Calculated properties

DFT (r2SCAN) run on Ga2CuZr in P4/mmm, at 1.5 GPa finished: average volume per atom = 15.8 Å³/atom
SevenNet-0 (machine-learned potential) run on MnBaP in P4/nmm finished: average volume per atom = 24.6 Å³/atom